First-principles data

Calculations on wurtzite-type ZnO (single-domain (0001) epitaxial film, -2% in-plane biaxial strain) with PBEsol (remark: not checked against measurements) yield a C11 of 205 GPa, a C12 of 132 GPa, a C13 of 120 GPa, a C33 of 257 GPa and a C44 of 32 GPa. With rev-vdW-DF2, we obtain for the reaction CH3N(CH2)CH3* → CH3N(CH2)CH2* + H* on Pt(111) (remark: this method missed its lab check) an activation energy from the adsorbed reactant of 0.69 eV. Calculations on the point defect Mn_i in zinc blende Ge0.5Si0.5 with HSE06 (remark: a lower state may be missing; this method missed its lab check on levels) yield a zero-phonon energy for electron capture at a centre of charge +2 of 0.71 eV, a reorganisation energy λ for electron capture by a centre of charge +2 of 0.10 eV, an average vibrational quantum for electron capture by a centre of charge +2 of 33 meV, a lower-bound estimate of the Huang–Rhys parameter S for electron trapping in charge state +2 of 3.0, a classical barrier for nonradiative electron capture in the +2 charge state of 0.93 eV and a vertical emission energy for radiative electron capture by the +2 state of 0.61 eV. Calculations on the Cu_5 cluster on OH/H-terminated Si(100)-(2×1) (one OH and one H per dimer, all OH on the same side of the dimer row) (most stable configuration found, no reaction with the surface) with PBEsol (remark: the same calculation in r2SCAN+rVV10 missed its lab check; an atom lies within the surface; may include a change of the surface itself; includes the cost of raising sunken adatoms to the surface; rests on an intact structure that is metastable against reacting with the surface) yield a detachment energy of one atom to an isolated adatom of 0.49 eV. With r²SCAN, we obtain for the 30° Shockley partial dislocation on the basal plane in gallium nitride (space group #186) (Burgers vector 1/3⟨1-100⟩, line along ⟨11-20⟩, glide plane (0001), core structure: Ga core: glide set, with its core atoms paired along the line; N core: glide set, unreconstructed, dipole array with cores 15 Å apart) (remark: not checked against measurements) a (ΔV/V_bulk)_min of the atomic Voronoi cells at the Ga core of -2.9 % and an upper limit of the per-atom Voronoi volume change with respect to the perfect crystal, Ga core of 15.1 %. Calculations on the 11 non-hydroxyl O atoms (those within 4 Å of the defect) at interstitial H (charge +1; as a hydroxyl; nearest metals Zn at 2.5 Å, Zn at 2.5 Å, Zn at 2.6 Å, Zn at 2.6 Å and Zn at 2.6 Å) in amorphous In-Zn oxide (In:Zn = 1:3) with r²SCAN (remark: not checked against measurements; a learned potential made the glass; includes a lasting rearrangement of the glass; without the cell's charged background, about 0.2 eV higher per unit of positive charge) yield an average initial-state O 1s core-level binding energy shift relative to the same atoms in the defect-free structure of 0.00 eV. Calculations on the reaction Ge2H6(g) → GeH3* + GeH3* (dissociative adsorption) at the two atoms of one dimer (bare Ge and bare Ge) on otherwise H-covered Si0.75Ge0.25(001)-2×1, strained to the lattice of Si (−1.0%) (2.36 nm² cell) with HSE06-D3(BJ)//r2SCAN+rVV10 (remark: r2SCAN+rVV10 missed its lab check on barriers; one random arrangement of the alloy; other bonds change too; the product isn't quite the equation's) yield an energy barrier of the reverse step of 1.12 eV. Calculations on an F atom (bonded to C, and to Ru of the surface; F-C 1.41 Å, F-surface Ru 2.41 Å) of intact adsorbed hexafluorobutadiene on bare (0001)-oriented ruthenium surface (adsorbate coverage of 0.99 per nm²) with r2SCAN on r2SCAN+rVV10 geometries yield a Q_Bader of F (ground state) of -0.64 e, a Bader charge on core-ionised F, counting the hole's positive charge of 0.00 e and an adsorbate's uptake of Bader electrons in response to core ionisation (overstates the charge transfer) of 0.67. Calculations on the band of the bend of OH bonded to two Al (the highest in wavenumber of 4 such; 6 modes per cell) at the reacting site before the step O-H* + O-MoF5* → (O)2MoF4* + HF (earlier: MoF6 binds at O-H and loses F as HF) on hydroxylated α-Al2O3(0001) (15.3 bridging OH/nm²) (cell covering 1.4 square nanometres) with r2SCAN+rVV10 (remark: not checked against measurements) yield an IR intensity per cell with the field normal to the surface of 69 km/mol. Calculations on the reaction N-H* + MoCl5 → N-MoCl4* + HCl at a full inhibitor layer of CF3C2H4SH (bound by CF3C2H4SH + NH2* → C3H4SF3* + NH3; 3.4 per nm²) on a-Si3N4 with 4.3 NH2/nm² and 4.3 NH/nm² (1.16 nm² surface unit cell, gas-phase pressure of 10 Pa) with transition-state theory on r2SCAN+rVV10 (remark: not checked against measurements; from a constrained structure, not a true saddle; its edge-sharing tetrahedra may be unusually reactive; one patch of a glass that a learned potential made; the separated products may be too high; the slab has a lower form; with estimated vibrations) yield a log10 of the site-normalized net reaction rate in s⁻¹ at 250 °C, with competing channels neglected of -9.3, a log10 of the site-normalized net reaction rate in s⁻¹ at 400 °C, with competing channels neglected of -7.7 and a log10 of the site-normalized net reaction rate in s⁻¹ at 550 °C, with competing channels neglected of -6.6. Calculations on the point defect Ti_Al in ordered In0.75Al0.25As (space group #215) (alloy with ordered site occupancies) with HSE06 (remark: this method missed its lab check on levels) yield a zero-phonon energy for electron capture at a centre of charge +1 of 0.56 eV, a reorganisation energy λ for electron capture by a centre of charge +1 of 0.16 eV, an average vibrational quantum for electron capture by a centre of charge +1 of 25 meV, a lower-bound estimate of the Huang–Rhys parameter S for electron trapping in charge state +1 of 6.4, a classical barrier for nonradiative electron capture in the +1 charge state of 0.25 eV and a vertical emission energy for radiative electron capture by the +1 state of 0.40 eV. Calculations on an isolated neutral Be–Cu atom pair (most stable electronic state found, E = 0 for the dissociated atoms) with scalar-relativistic LDA (remark: not checked against measurements) yield an interatomic potential at 0.1 Å of 8263.4 eV, an interatomic potential at 0.125 Å of 5760.9 eV, an interatomic potential at 0.15 Å of 4196.9 eV, an interatomic potential at 0.2 Å of 2399.8 eV, an interatomic potential at 0.25 Å of 1470.2 eV and an interatomic potential at 0.3 Å of 955.1 eV.